Computed values

* Ca2Au2Hg3 in Cmmm: DFT (r2SCAN) 5d orbital population per Au atom (occupied states) 9.8, normalized first moment of the occupied Au 5d projected density of states about E_F -4.83 eV, 5d orbital population per Hg atom (occupied states) 10, normalized first moment of the occupied Hg 5d projected density of states about E_F -7.46 eV
* GaPd12Fe3 in P4/mmm: DFT (r2SCAN) 3d orbital population per Fe atom (occupied states) 6.3, normalized first moment of the occupied Fe 3d projected density of states about E_F -4.07 eV, 4d orbital population per Pd atom (occupied states) 9.3, normalized first moment of the occupied Pd 4d projected density of states about E_F -2.91 eV, 4s orbital population per Ga atom (occupied states) 1.2, normalized first moment of the occupied Ga 4s projected density of states about E_F -6.51 eV
* La2Nb2O5Se2 in I4/mmm: DFT (r2SCAN) 2p orbital population per O atom (occupied states) 4.8, normalized first moment of the occupied O 2p projected density of states about E_F -5.84 eV, 4p orbital population per Se atom (occupied states) 4.6, normalized first moment of the occupied Se 4p projected density of states about E_F -3.57 eV
* LiLu(CN2)2 in Pbcn: DFT (r2SCAN) 5d orbital population per Lu atom (occupied states) 1.3, barycentre of the filled part of the Lu 5d band referenced to the valence band edge E_v -4.28 eV, 4f orbital population per Lu atom (occupied states) 14, barycentre of the filled part of the Lu 4f band referenced to the valence band edge E_v -2.95 eV, 2p orbital population per C atom (occupied states) 1.9, barycentre of the filled part of the C 2p band referenced to the valence band edge E_v -4.94 eV
* C4H6O3S2 in P21/c: r²SCAN+rVV10 3p orbital population per S atom (occupied states) 4.0, barycentre of the filled part of the S 3p band referenced to the valence band edge E_v -2.05 eV
* NbSbO4 in Cm: DFT (r2SCAN) 4d orbital population per Nb atom (occupied states) 2.5, barycentre of the filled part of the Nb 4d band referenced to the valence band edge E_v -4.18 eV, 5s orbital population per Sb atom (occupied states) 1.6, barycentre of the filled part of the Sb 5s band referenced to the valence band edge E_v -5.83 eV, 5p orbital population per Sb atom (occupied states) 1.4, barycentre of the filled part of the Sb 5p band referenced to the valence band edge E_v -3.50 eV
* Sc3Mn7B2 in R-3m: DFT (r2SCAN) 3d orbital population per Sc atom (occupied states) 1.9, normalized first moment of the occupied Sc 3d projected density of states about E_F -1.57 eV, 3d orbital population per Mn atom (occupied states) 5.7, normalized first moment of the occupied Mn 3d projected density of states about E_F -2.51 eV, 2p orbital population per B atom (occupied states) 2.8, normalized first moment of the occupied B 2p projected density of states about E_F -3.45 eV
* W2CrSe4S2 in Pc: r²SCAN+rVV10 3p orbital population per S atom (occupied states) 4.4, normalized first moment of the occupied S 3p projected density of states about E_F -3.32 eV
* Np2Ba2O7 in Imma: r²SCAN+U 2p orbital population per O atom (occupied states) 4.8, barycentre of the filled part of the O 2p band referenced to the valence band edge E_v -3.23 eV
* ScTeS in Cmcm: r²SCAN+rVV10 3d orbital population per Sc atom (occupied states) 1.7, 5s orbital population per Te atom (occupied states) 1.8, normalized first moment of the occupied Te 5s projected density of states about E_F -11.71 eV, 5p orbital population per Te atom (occupied states) 4.3, normalized first moment of the occupied Te 5p projected density of states about E_F -3.28 eV, 3p orbital population per S atom (occupied states) 4.8
* Ce3LaB24 in P4/mmm: DFT (r2SCAN) 4f orbital population per Ce atom (occupied states) 1.3, normalized first moment of the occupied Ce 4f projected density of states about E_F -0.44 eV, 2p orbital population per B atom (occupied states) 2.4, normalized first moment of the occupied B 2p projected density of states about E_F -5.75 eV
* Y2LaCaAs4 in P2/m: r²SCAN+rVV10 5d orbital population per La atom (occupied states) 2.0, 4f orbital population per La atom (occupied states) 0.2, normalized first moment of the occupied La 4f projected density of states about E_F -0.87 eV, 4d orbital population per Y atom (occupied states) 1.9, 4s orbital population per As atom (occupied states) 1.6, normalized first moment of the occupied As 4s projected density of states about E_F -9.42 eV
* Y2RuGa in P4/mmm: DFT (r2SCAN) 4d orbital population per Y atom (occupied states) 2.0, normalized first moment of the occupied Y 4d projected density of states about E_F -1.94 eV, 4d orbital population per Ru atom (occupied states) 7.4, normalized first moment of the occupied Ru 4d projected density of states about E_F -1.74 eV, 4s orbital population per Ga atom (occupied states) 1.2, normalized first moment of the occupied Ga 4s projected density of states about E_F -6.28 eV
* Pt5NiCr2 in Pbam: DFT (r2SCAN) 3d orbital population per Cr atom (occupied states) 4.9, normalized first moment of the occupied Cr 3d projected density of states about E_F -2.22 eV, 3d orbital population per Ni atom (occupied states) 8.7, normalized first moment of the occupied Ni 3d projected density of states about E_F -2.29 eV, 5d orbital population per Pt atom (occupied states) 9.0, normalized first moment of the occupied Pt 5d projected density of states about E_F -3.72 eV
* TlIrS2O8 in P-3: DFT (r2SCAN) 3p orbital population per S atom (occupied states) 1.2, barycentre of the filled part of the S 3p band referenced to the valence band edge E_v -8.01 eV, 2p orbital population per O atom (occupied states) 4.8, barycentre of the filled part of the O 2p band referenced to the valence band edge E_v -4.87 eV
* AuCuSc4C2 in P-6m2: DFT (r2SCAN) 3d orbital population per Sc atom (occupied states) 1.8, 3d orbital population per Cu atom (occupied states) 9.7, normalized first moment of the occupied Cu 3d projected density of states about E_F -3.22 eV, 5d orbital population per Au atom (occupied states) 9.7, normalized first moment of the occupied Au 5d projected density of states about E_F -5.10 eV, 2p orbital population per C atom (occupied states) 3.5
* C13H10FNO4S in Pc: r²SCAN+rVV10 2p orbital population per C atom (occupied states) 2.9, barycentre of the filled part of the C 2p band referenced to the valence band edge E_v -4.25 eV, 1s orbital population per H atom (occupied states) 0.7, barycentre of the filled part of the H 1s band referenced to the valence band edge E_v -5.23 eV, 2p orbital population per O atom (occupied states) 4.6, barycentre of the filled part of the O 2p band referenced to the valence band edge E_v -2.73 eV
* Sn2Ga2ZnAg7 in Cmmm: DFT (r2SCAN) 4p orbital population per Ga atom (occupied states) 2.3, normalized first moment of the occupied Ga 4p projected density of states about E_F -3.57 eV, 5s orbital population per Sn atom (occupied states) 1.5, normalized first moment of the occupied Sn 5s projected density of states about E_F -7.23 eV, 5p orbital population per Sn atom (occupied states) 2.8, normalized first moment of the occupied Sn 5p projected density of states about E_F -3.44 eV
* Al6InAg2Ca3 in R-3m: DFT (r2SCAN) 4d orbital population per Ag atom (occupied states) 9.8, normalized first moment of the occupied Ag 4d projected density of states about E_F -5.80 eV, 5s orbital population per In atom (occupied states) 1.2, normalized first moment of the occupied In 5s projected density of states about E_F -5.91 eV, 5p orbital population per In atom (occupied states) 2.6, normalized first moment of the occupied In 5p projected density of states about E_F -3.01 eV
* C14H11F6N2OP in P-1: r²SCAN+rVV10 2p orbital population per C atom (occupied states) 2.7, barycentre of the filled part of the C 2p band referenced to the valence band edge E_v -4.97 eV, 1s orbital population per H atom (occupied states) 0.6, barycentre of the filled part of the H 1s band referenced to the valence band edge E_v -6.04 eV, 3p orbital population per P atom (occupied states) 0.8, barycentre of the filled part of the P 3p band referenced to the valence band edge E_v -8.12 eV
* Ni9Cr2As in P-1: DFT (r2SCAN) 4p orbital population per As atom (occupied states) 3.8, normalized first moment of the occupied As 4p projected density of states about E_F -5.65 eV
* InNi2Ho2 in Cmmm: DFT (r2SCAN) 5d orbital population per Ho atom (occupied states) 2.2, normalized first moment of the occupied Ho 5d projected density of states about E_F -2.34 eV, 3d orbital population per Ni atom (occupied states) 8.9, normalized first moment of the occupied Ni 3d projected density of states about E_F -1.94 eV, 5s orbital population per In atom (occupied states) 1.2, normalized first moment of the occupied In 5s projected density of states about E_F -5.76 eV
* Mo2YSbO9 in C2/c: DFT (r2SCAN) 5p orbital population per Sb atom (occupied states) 1.5, barycentre of the filled part of the Sb 5p band referenced to the valence band edge E_v -3.11 eV, 2p orbital population per O atom (occupied states) 4.8, barycentre of the filled part of the O 2p band referenced to the valence band edge E_v -2.61 eV
* K2ThF6 in P-62m: DFT (r2SCAN) 3p orbital population per K atom (occupied states) 6.0, barycentre of the filled part of the K 3p band referenced to the valence band edge E_v -9.06 eV, 6d orbital population per Th atom (occupied states) 1.1, barycentre of the filled part of the Th 6d band referenced to the valence band edge E_v -2.17 eV, 5f orbital population per Th atom (occupied states) 0.5, barycentre of the filled part of the Th 5f band referenced to the valence band edge E_v -1.33 eV